Zr at the [1-210](10-11) STGB in hcp Ru (tilt axis [1-210], boundary plane (10-11)), areal solute density 1/0.66 nm⁻² by GGA-PBEsol (remark: the same calculation in r2SCAN missed its lab check) => energy change on moving the solute from a substitutional site in bulk Ru to the most stable segregation site -0.61 eV